We ran HSE06@PBE on an isolated sheet of SnPt$_{2}$S$_{6}$ (space group P$\bar{3}$1m) (number of layers: 1) and found that its electron affinity is 4.2 eV.
When the lithium hafnate(100) surface (space group C2/m) (4.7 Å thin film) is calculated with GGA-PBEsol, the electron affinity is 1.9 eV.
When the (100) surface of In2GaP3 (space group I-4m2) (4.0 Å film) is calculated with RPBE, the electron affinity is 3.7 eV.
When an isolated sheet of Bi$_{2}$Te$_{2}$Se (space group R$\bar{3}$m) (layer count 3) is calculated with LDA, the electron affinity is 4.9 eV.
We ran r²SCAN on the ordered Cd$_{0.5}$Hg$_{0.5}$S$_{0.5}$Se$_{0.5}$(11$\bar{2}$0) surface (space group R3m) (6.4 Å thin film) and found that its electron affinity is 4.4 eV.
When an isolated sheet of SnBiSbTe$_{4}$ (space group R3m) (number of layers: 1) is calculated with HSE06 (remark: doubtful), the electron affinity is 4.3 eV.
When the ordered Mg$_{0.5}$Zn$_{0.5}$O(010) surface (space group C2/m) (6.0 Å thin film) is calculated with vdW-DF-cx, the electron affinity is 3.5 eV.
We ran GGA-PBE on an isolated sheet of In$_{3}$Al$_{2}$GaSe$_{6}$ (remark: doubtful) and found that its electron affinity is 3.6 eV.
When the beta-tin nitride(0001) surface (space group P6$_{3}$/m) (6.9 Å thin film) is calculated with r²SCAN, the electron affinity is 5.4 eV.
When the γ-lithium metaborate(110) surface (4.5 Å thin film) is calculated with rSCAN, the electron affinity is 0.8 eV.
We ran r²SCAN on the (111) surface of CaF2 (space group Fm-3m) (12.6 Å film) and found that its electron affinity is 0.9 eV.
We ran GGA-PBE on an isolated sheet of bismuth telluride and found that its electron affinity is 4.3 eV.
When the orthorhombic zinc silicon nitride(010) surface (space group Pna2$_{1}$) (12.6 Å thin film) is calculated with HSE06@PBE, the electron affinity is 3.2 eV.
We ran GGA-PBE on the ordered Mg$_{0.5}$Zn$_{0.5}$S$_{0.5}$Se$_{0.5}$(11$\bar{2}$0) surface (space group R3m) (8.1 Å thin film) and found that its electron affinity is 3.6 eV.
When the CsCd$_{4}$P$_{3}$(11$\bar{2}$0) surface (space group R$\bar{3}$m) (8.7 Å thin film) is calculated with GGA-PBEsol, the electron affinity is 3.6 eV.
We ran GGA-PBE on the YGaAlN$_{3}$(100) surface (space group P2$_{1}$) (15.3 Å thin film) and found that its electron affinity is 1.8 eV.